Simulation summary

* OsSbS in P21/c, uniaxial strain ∥ [100]: +3%: HSE06@PBE calculated band gap 1.75 eV [expt.: unstrained OsSbS (P21/c): band gap 1.2 eV (thermal gap, from data above 700 K, resistivity vs temperature)]
* ZnSn3O4 in P4mm: HSE06@PBE calculated band gap 1.81 eV
* GeSiN2O in Cm, under biaxial strain of -1.5% in the (001) plane, other dimensions fixed: GGA-PBE calculated band gap 3.78 eV
* Sr2FeI6 in Fm-3m, 4 GPa: GGA-PBE calculated band gap 0.58 eV
* Sc3Al2N5 in R-3m, -4.5% isotropic strain within the (0001) plane: r2SCANh calculated band gap 1.23 eV
* CuSeO4 in Cmcm: PBE+D3(BJ) calculated band gap 0.00 eV
* ScInN2 in R-3m: GW (G0W0@PBE) calculated band gap 2.66 eV
* TaVC2 in P4/mmm, on the lattice of TaVN2: GGA-PBE calculated band gap 0.00 eV